DFT results

According to r2SCAN, tetragonal Ga₄BaB₅ (space group #123) has a solar absorptivity of a planar surface of 19 %, a Q_LSP (−ε′/ε″) at 800 nm of 1.77, a reflectivity at 800 nm of 87 %, a luminous transmittance in daylight (10 nm film) of 25 %, a ΔR between polarizations at 800 nm of 1 points and a median-to-maximum ratio of the plasma frequencies along the three principal axes of 1.
According to r2SCAN, Li2PtGe (space group F-43m) has a solar absorptivity of a planar surface of 22 %, a Q_LSP (−ε′/ε″) at 633 nm of 3.87, a reflectivity at 633 nm of 88 %, a luminous transmittance in daylight (10 nm film) of 63 %, a ΔR between polarizations at 633 nm of 0 points and a ⟨ε2^inter⟩ (λ = 800–2500 nm) of 17.2.
According to r2SCAN, hexagonal Al₃CuMg₂ (space group #194) has a solar absorptivity of a planar surface of 22 %, a Q_LSP (−ε′/ε″) at 250 nm of 2.08, a reflectivity at 250 nm of 75 % and a luminous transmittance in daylight (10 nm film) of 13 %.
According to r2SCAN+rVV10, trigonal RhSc₂Br₂ (space group #164) has a solar absorptivity of a planar surface of 63 %, a Q_LSP (−ε′/ε″) at 633 nm of 0.00, a reflectivity at 633 nm of 28 % and a ΔR between polarizations at 633 nm of 12 points.
According to r2SCAN, orthorhombic PtCa₂Sr (space group #63) has a solar absorptivity of a planar surface of 39 %, a Q_LSP (−ε′/ε″) at 532 nm of 0.87, a reflectivity at 532 nm of 58 %, a luminous transmittance in daylight (10 nm film) of 50 % and a ΔR between polarizations at 532 nm of 18 points.
According to r2SCAN+rVV10, orthorhombic Tl₂PdPo₂ (space group #55) has a solar absorptivity of a planar surface of 46 %, a Q_LSP (−ε′/ε″) at 633 nm of 0.00, a reflectivity at 633 nm of 52 %, a luminous transmittance in daylight (10 nm film) of 30 % and a ΔR between polarizations at 633 nm of 12 points.
At the r2SCAN+rVV10 level, rhombohedral Al₂Zr₃C₄ (space group #166) shows a solar absorptivity of a planar surface of 54 %, a Q_LSP (−ε′/ε″) at 633 nm of 0.00 and a reflectivity at 633 nm of 40 %.
According to r2SCAN, orthorhombic PbAuNa₄ (space group #69) has a solar absorptivity of a planar surface of 43 %, a Q_LSP (−ε′/ε″) at 555 nm of 0.03, a reflectivity at 555 nm of 45 %, a luminous transmittance in daylight (10 nm film) of 30 % and a ΔR between polarizations at 555 nm of 27 points.
According to r2SCAN, BaPd2Si2 (space group I4/mmm) has a solar absorptivity of a planar surface of 40 %, a Q_LSP (−ε′/ε″) at 800 nm of 0.20, a reflectivity at 800 nm of 59 %, a luminous transmittance in daylight (10 nm film) of 43 %, a ΔR between polarizations at 800 nm of 2 points and a median-to-maximum ratio of the plasma frequencies along the three principal axes of 1.
At the r2SCAN level, tetragonal Pt₄CsSi₄ (space group #97) shows a solar absorptivity of a planar surface of 61 %, a Q_LSP (−ε′/ε″) at 633 nm of 0.00, a reflectivity at 633 nm of 40 % and a luminous transmittance in daylight (10 nm film) of 31 %.
At the r2SCAN level, hexagonal SnPtMg (space group #186) shows a solar absorptivity of a planar surface of 33 %, a Q_LSP (−ε′/ε″) at 633 nm of 0.76, a reflectivity at 633 nm of 56 %, a luminous transmittance in daylight (10 nm film) of 38 % and a ΔR between polarizations at 633 nm of 24 points.
According to r2SCAN, tetragonal AlGaLi (space group #107) has a solar absorptivity of a planar surface of 29 %, a Q_LSP (−ε′/ε″) at 300 nm of 2.14, a reflectivity at 300 nm of 84 % and a luminous transmittance in daylight (10 nm film) of 11 %.
According to r2SCAN, Ca2MgAl3 (space group R-3m) has a solar absorptivity of a planar surface of 33 %, a Q_LSP (−ε′/ε″) at 300 nm of 0.79, a reflectivity at 300 nm of 59 % and a luminous transmittance in daylight (10 nm film) of 28 %.
At the r2SCAN level, tetragonal Nb₂Te (space group #129) shows a solar absorptivity of a planar surface of 46 %, a luminous transmittance in daylight (200 nm film) of 0.0 %, a reflectivity at 633 nm of 55 %, a Q_LSP (−ε′/ε″) at 633 nm of 0.00 and a ΔR between polarizations at 633 nm of 8 points.
According to r2SCAN+rVV10, trigonal NbTiB₂F₂ (space group #156) has a solar absorptivity of a planar surface of 49 %, a Q_LSP (−ε′/ε″) at 633 nm of 0.00, a reflectivity at 633 nm of 46 % and a ΔR between polarizations at 633 nm of 9 points.
According to r2SCAN, hexagonal GaZnLi (space group #194) has a solar absorptivity of a planar surface of 27 %, a Q_LSP (−ε′/ε″) at 250 nm of 1.79, a reflectivity at 250 nm of 71 %, a luminous transmittance in daylight (10 nm film) of 19 % and a ΔR between polarizations at 250 nm of 3 points.
At the r2SCAN level, orthorhombic NiMo₃B₃ (space group #63) shows a solar absorptivity of a planar surface of 40 %, a Q_LSP (−ε′/ε″) at 633 nm of 0.00, a reflectivity at 633 nm of 59 %, a luminous transmittance in daylight (10 nm film) of 17 %, a ΔR between polarizations at 633 nm of 7 points and a median-to-maximum ratio of the plasma frequencies along the three principal axes of 0.97.
According to r2SCAN+rVV10, In3TaF6 (space group P-31m) has a solar absorptivity of a planar surface of 36 %, a Q_LSP (−ε′/ε″) at 633 nm of 4.37, a reflectivity at 633 nm of 63 %, a luminous transmittance in daylight (10 nm film) of 75 %, a ΔR between polarizations at 633 nm of 83 points and a median-to-maximum ratio of the plasma frequencies along the three principal axes of 1.
At the r2SCAN level, hexagonal RhNa₃Si (space group #187) shows a solar absorptivity of a planar surface of 31 %, a Q_LSP (−ε′/ε″) at 633 nm of 1.47, a reflectivity at 633 nm of 67 %, a luminous transmittance in daylight (10 nm film) of 55 %, a ΔR between polarizations at 633 nm of 26 points and a ⟨ε2^inter⟩ (λ = 800–2500 nm) of 9.2.
According to r2SCAN, cubic Pd₃CaB (space group #221) has a solar absorptivity of a planar surface of 44 %, a Q_LSP (−ε′/ε″) at 633 nm of 0.03, a reflectivity at 633 nm of 60 %, a luminous transmittance in daylight (10 nm film) of 23 % and a ΔR between polarizations at 633 nm of 0 points.
According to r2SCAN+rVV10, tetragonal Al₅ZnPt₃ (space group #119) has a solar absorptivity of a planar surface of 19 %.
According to r2SCAN, SrPd2P2 (space group I4/mmm) has a solar absorptivity of a planar surface of 51 %, a Q_LSP (−ε′/ε″) at 532 nm of 0.02, a reflectivity at 532 nm of 38 %, a luminous transmittance in daylight (10 nm film) of 41 %, a ΔR between polarizations at 532 nm of 35 points and a median-to-maximum ratio of the plasma frequencies along the three principal axes of 0.74.
At the r2SCAN level, orthorhombic GaPtY (space group #62) shows a solar absorptivity of a planar surface of 42 %, a Q_LSP (−ε′/ε″) at 633 nm of 0.18, a reflectivity at 633 nm of 53 % and a VLT of a 10 nm film of 36 %.
At the r2SCAN level, monoclinic Pt₂BaSb₂ (space group #12) shows a solar absorptivity of a planar surface of 45 %, a Q_LSP (−ε′/ε″) at 633 nm of 0.20, a reflectivity at 633 nm of 49 %, a luminous transmittance in daylight (10 nm film) of 40 %, a ΔR between polarizations at 633 nm of 5 points and a median-to-maximum ratio of the plasma frequencies along the three principal axes of 1.
According to r2SCAN, hexagonal InPdLu (space group #189) has a solar absorptivity of a planar surface of 43 %, a Q_LSP (−ε′/ε″) at 633 nm of 0.12, a reflectivity at 633 nm of 54 % and a luminous transmittance in daylight (10 nm film) of 27 %.
At the r2SCAN level, tetragonal Rh₂KAs₂ (space group #139) shows a solar absorptivity of a planar surface of 60 %, a Q_LSP (−ε′/ε″) at 633 nm of 0.00, a reflectivity at 633 nm of 35 %, a luminous transmittance in daylight (10 nm film) of 32 %, a ΔR between polarizations at 633 nm of 1 points and a ⟨ε2^inter⟩ (λ = 800–2500 nm) of 8.7.
At the r2SCAN level, TiMoRe2 (space group Fm-3m) shows a solar absorptivity of a planar surface of 36 %, a Q_LSP (−ε′/ε″) at 633 nm of 0.04, a reflectivity at 633 nm of 59 %, a luminous transmittance in daylight (10 nm film) of 16 %, a ΔR between polarizations at 633 nm of 0 points and a ⟨ε2^inter⟩ (λ = 800–2500 nm) of 62.2.
According to r2SCAN+rVV10, Ca2GaN (space group Cmcm) has a solar absorptivity of a planar surface of 54 %, a Q_LSP (−ε′/ε″) at 633 nm of 0.00, a reflectivity at 633 nm of 43 %, a luminous transmittance in daylight (10 nm film) of 42 % and a ΔR between polarizations at 633 nm of 20 points.
At the r2SCAN+rVV10 level, trigonal Pt₆CaB₄ (space group #164) shows a solar absorptivity of a planar surface of 47 %, a Q_LSP (−ε′/ε″) at 633 nm of 0.39, a reflectivity at 633 nm of 52 % and a ΔR between polarizations at 633 nm of 36 points.
At the r2SCAN+rVV10 level, ScRhSi (space group Pnma) shows a solar absorptivity of a planar surface of 50 %, a Q_LSP (−ε′/ε″) at 633 nm of 0.00, a reflectivity at 633 nm of 47 % and a ΔR between polarizations at 633 nm of 3 points.
According to r2SCAN, YRu2Ge2 (space group I4/mmm) has a solar absorptivity of a planar surface of 50 %, a Q_LSP (−ε′/ε″) at 633 nm of 0.00, a reflectivity at 633 nm of 47 %, a luminous transmittance in daylight (10 nm film) of 30 %, a ΔR between polarizations at 633 nm of 5 points and a ⟨ε2^inter⟩ (λ = 800–2500 nm) of 21.1.
At the r2SCAN level, LiPtSb (space group P63mc) shows a solar absorptivity of a planar surface of 35 %, a Q_LSP (−ε′/ε″) at 633 nm of 0.78, a reflectivity at 633 nm of 62 %, a luminous transmittance in daylight (10 nm film) of 42 %, a ΔR between polarizations at 633 nm of 19 points and a ⟨ε2^inter⟩ (λ = 800–2500 nm) of 25.4.